| Compound | Case | Theory | Remark | Result |
|---|---|---|---|---|
| a free-standing (111) film of 6 cation layers cut from polar orthorhombic (Pca21) ZrO2 | polar axis c, 1×2 cell, with 2 × (OH⁻ added on the positive face and H⁺ added on the negative face), doped with 2 Al for Zr and 1 O vacancy per 92 Å² cell, dopants in the outermost cation layer at the polarization's negative face | LDA on r2SCAN+rVV10 geometries | not checked against measurements; includes a lasting rearrangement of the host; sensitive to the arrangement of H | change on doping in the vacuum-level step (polarization's positive face minus polarization's negative face) -0.13 eV |
| wurtzite GaN (0001) slab model (space group P63mc, 7 cation layers, no substrate) | 2×2 cell, 3 OH⁻ on the positive face and 3 H⁺ on the negative face, 1 Al substituting Ga per 35 Å² cell, dopants in the middle layers | r2SCAN on r2SCAN+rVV10 geometries | not checked against measurements; sensitive to the arrangement of H; its sign can depend on which middle layer the dopants took | change on doping in the vacuum-level step (polarization's positive face minus polarization's negative face) 0.05 eV |
| freestanding (001)-oriented ZrO2 thin film 6 cation layers thick, cut from the ferroelectric orthorhombic Pca2_1 phase | 1×2 slab, polar direction c, coverage of 2 OH⁻ (positive face) and 2 H⁺ (negative face) per 53 Å² cell, 1 substitutional Hf per cell on the Zr sublattice in the negative face's first cation plane | r2SCAN on r2SCAN+rVV10 geometries | not checked against measurements; sensitive to the arrangement of H | change on doping in the vacuum-level step (polarization's positive face minus polarization's negative face) -0.01 eV |
| a free-standing (100) film of 6 cation layers cut from polar orthorhombic (Pca21) Hf0.5Zr0.5O2 | polar axis c, Hf and Zr in alternate planes, 1×2 cell, bare, doped with 2 Sc for Hf and 1 O vacancy per 51 Å² cell, dopants in the middle layers | r2SCAN+rVV10 | not checked against measurements; the doped film is only metastable; includes a rearrangement of a face; its sign can depend on which middle layer the dopants took | change on doping in the vacuum-level step (face with the higher vacuum level before doping minus face with the lower vacuum level before doping) -0.25 eV |
| freestanding (001)-oriented Hf0.5Zr0.5O2 thin film 6 cation layers thick, cut from the ferroelectric orthorhombic Pca2_1 phase | c polar axis, Hf and Zr ordered in alternate planes, 1×2 lateral cell, 2 pairs of OH⁻ (positive face) and H⁺ (negative face), 1 Ca at Hf sites plus 1 O vacancy per 53 Å² cell, dopants in the surface cation layer of the negative face | PBEsol on r2SCAN+rVV10 geometries | not checked against measurements; sensitive to the arrangement of H | change on doping in the vacuum-level step (polarization's positive face minus polarization's negative face) -0.79 eV |
| a free-standing (001) film of 6 cation layers cut from polar orthorhombic (Pca21) HfO2 | polar axis c, 1×2 cell, with 2 × (OH⁻ added on the positive face and H⁺ added on the negative face), doped with 2 N for O and 1 O vacancy per 52 Å² cell, dopants in the outermost cation layer at the polarization's negative face | r2SCAN on r2SCAN+rVV10 geometries | not checked against measurements; sensitive to the arrangement of H | change on doping in the vacuum-level step (polarization's positive face minus polarization's negative face) -1.19 eV |
| freestanding (111)-oriented Hf0.5Zr0.5O2 thin film 6 cation layers thick, cut from the ferroelectric orthorhombic Pca2_1 phase | polar axis c, Hf and Zr in alternate planes, 1×2 cell, with 2 × (OH⁻ added on the positive face and H⁺ added on the negative face), doped with 1 Si for Hf per 91 Å² cell, dopants in the outermost cation layer at the polarization's negative face | r2SCAN on r2SCAN+rVV10 geometries | not checked against measurements; sensitive to the arrangement of H | change on doping in the vacuum-level step (polarization's positive face minus polarization's negative face) -0.31 eV |
| freestanding (010)-oriented HfO2 thin film 6 cation layers thick, cut from the ferroelectric orthorhombic Pca2_1 phase | polar axis c, 2×1 cell, bare, 1 Si for Hf per 53 Å² cell, dopants in the middle layers | r2SCAN+rVV10 | not checked against measurements; its sign can depend on which middle layer the dopants took | change on doping in the vacuum-level step (face with the higher vacuum level before doping minus face with the lower vacuum level before doping) 0.06 eV |